Computed values

## RhH(PF3)3* dissociation to Rh(PF3)3* + H* on the RhAl(110) surface exposing both Al and Rh
harmonic transition-state theory on RPBE//rev-vdW-DF2 results
log₁₀ of the forward rate constant kf (s⁻¹) at 200 °C: 12.3
log₁₀ of the forward rate constant kf (s⁻¹) at 300 °C: 12.5
log₁₀ of the forward rate constant kf (s⁻¹) at 400 °C: 12.6
log10 of the reverse rate coefficient in s⁻¹ per surface site at 300 °C, for unit coverages of the reacting species: 9.9